* InB3N2P2 in Pm, no. 6: PET-MAD-S 1.6 (machine-learned potential) frequency of the lowest Γ-point optical mode (negative values denote imaginary frequencies) 60.59 cm-1